{"formula": "Ti3IrSi4", "sg": "Pm, no. 6", "case": "ε_biax = -0.8% in the (001) plane", "xc": "DFT (r2SCAN)", "average volume per atom [Å3/atom]": 14}